First-principles data

crystal & symmetry & method & magnetization M [μB/atom] \\
\hline
AgMgPdPt & #216 & r2SCAN meta-GGA & 0.00 \\